We ran r²SCAN on Sc6Ni18Ge11 [Immm] and found that its V/N is 13.1 Å³ per atom.
When monoclinic TiPbKCl6 [Cc] is calculated with r²SCAN+U+rVV10, the avg. spin mag. moment per Ti (own + induced) is 1 μB.
When tetragonal ZnPtNi2 [I4/mmm] is calculated with r²SCAN, the plasma energy ħω_p is 5.17 eV, the rms electron group velocity at EF is 3.80 ×10⁵ m/s, the ρλ is 9.92 ×10⁻¹⁶ Ω m², the smallest intraband plasma frequency is 4.93 eV, the maximum plasma frequency is 5.62 eV and the resistivity scaling figure of merit ρλ for the best axis is 9.89 ×10⁻¹⁶ Ω m².
We ran r²SCAN on cubic PbRbFr2F6 [Fm-3m] and found that its conduction-band density-of-states effective mass is 4.6 mₑ, its CB effective density of states at room temperature is 2.5e+20 cm^-3, its ΔE to next CB (same spin) is 4.08 eV, its effective mass of a hole (m*h) is 24 mₑ, its density of states effective mass of holes is 17 mₑ and its valence-band effective DOS at room temperature is 1.7e+21 cm^-3.
When BaPd2Sb [Pmmn] is calculated with r²SCAN+rVV10, the elastic modulus c44 is 9.5 GPa, the elastic modulus c55 is 16.8 GPa and the elastic modulus c66 is 22.2 GPa.
We ran r²SCAN on tetragonal AlCr5V4 [P4/mmm] and found that its Al magnetic moment is -0.06 μB.
We ran r²SCAN on orthorhombic GaZn3Hf2 [Fmmm] and found that its ρλ product along the least favorable axis is 18.7 ×10⁻¹⁶ Ω m².
We ran r²SCAN+rVV10 on triclinic C14H18N2S6 [P-1] and found that its carbon 2p occupation number per atom is 2.8, its barycentre of the filled part of the C 2p band referenced to the valence band edge Ev is -5.21 eV, its hydrogen 1s occupation number per atom is 0.7, its barycentre of the filled part of the H 1s band referenced to the valence band edge Ev is -5.19 eV, its nitrogen 2p occupation number per atom is 3.1 and its barycentre of the filled part of the N 2p band referenced to the valence band edge Ev is -6.75 eV.
When rhombohedral AmUO4 [R-3m] is calculated with r²SCAN+U, the electron band mass is 4.30 mₑ.
When C12H16B2Mg [P21/c] is calculated with r²SCAN+rVV10, the mean Mg Bader volume is 5.6 Å^3, the mean B Bader volume is 3.6 Å^3, the mean C Bader volume is 13.5 Å^3 and the mean H Bader volume is 7.2 Å^3.
When monoclinic InRh2Ca8 [C2] is calculated with r²SCAN, the rhodium 4d occupation number per atom is 9.1, the occupied Rh 4d band centre relative to EF is -1.80 eV, the indium 5s occupation number per atom is 1.7, the occupied In 5s band centre relative to EF is -5.38 eV, the indium 5p occupation number per atom is 3.5 and the occupied In 5p band centre relative to EF is -1.27 eV.
When PdCu3Zn6 [P21/m] is calculated with r²SCAN, the dNN(Cu–Zn) is 2.51 Å, the smallest zinc–zinc separation d_min is 2.58 Å and the dNN(Pd–Zn) is 2.61 Å.
We ran r²SCAN+rVV10 on AlGeTe3 [Cmc21] and found that its absolute value of the nuclear quadrupole coupling constant of germanium is 5.35 MHz and its highest pure quadrupole resonance frequency of germanium is 0.855 MHz.
When orthorhombic AlAu2Mg8 [Imm2] is calculated with r²SCAN, the elastic shear modulus is 25.3 GPa, the Young's modulus is 66.4 GPa, the negative ratio of transverse to axial strain is 0.31, the D_calc is 4.70 g/cm3, the inverse volume compressibility is 59.0 GPa and the universal elastic anisotropy (AU) is 6.2.
When orthorhombic ZnCa3O4 [Pmn21] is calculated with r²SCAN, the bulk elastic modulus is 95 GPa.
When monoclinic C12H16CaN12O16Rb2 [C2/m] is calculated with r²SCAN+rVV10, the V/N is 10.1 Å³ per atom.